At the DFT (PBEsol) level, TaB$_{3}$ (No. 12) shows a formation energy from the elements of -0.4 eV/atom.

At the DFT (PBEsol) level, PtCaBaO$_{3}$ (No. 12) shows a formation energy from the elements of -2.1 eV/atom.

At the r2SCAN meta-GGA level, ordered Ba$_{0.5}$Ca$_{0.5}$Mo$_{2}$O$_{4}$ (No. 38) shows a formation energy from the elements of -2.1 eV/atom.

At the optB86b-vdW level, BiGaTeSe (No. 8) (remark: doubtful: it includes the strain energy of another functional's geometry) shows a formation energy from the elements of -0.3 eV/atom.

According to HSE06 hybrid DFT, ZnBa$_{2}$Si (No. 38) (remark: doubtful: it includes the strain energy of another functional's geometry) has a formation energy from the elements of -0.3 eV/atom.

At the AM05 level, PdNiNb (No. 107) (remark: doubtful: it includes the strain energy of another functional's geometry) shows a formation energy from the elements of -0.3 eV/atom.

At the r2SCAN meta-GGA level, GaInAgMg (No. 8) shows a formation energy from the elements of -0.1 eV/atom.

When FeSi2 (β-lebeauite, Cmce) is measured, the formation enthalpy is -19.4 kcal/mol (298 K). According to DFT-LDA, FeSi2 (Fmmm) (remark: doubtful: it includes the strain energy of another functional's geometry) has a formation energy from the elements of -0.3 eV/atom.